DFT results

| compound | symmetry | system | method | remark | on-site magnetic moment of the Mn point defect, component along the net moment of the supercell [μ_B] |
|---|---|---|---|---|---|
| MoSi2 | I4/mmm | Mn_Mo center | RPBE | it's magnetic in only some functionals | 0.58 |